DFT results

## MgS7SeZn7 [P3m1, No. 156], in the CdZn7S7Se lattice
r2SCAN results
median energy of the optical transitions: 6.734 eV

## AgAl5Ti4 [P4/mmm, No. 123], uniaxially strained by +0.8% along [001]
PBEsol results
volume: 15.8 Å³/atom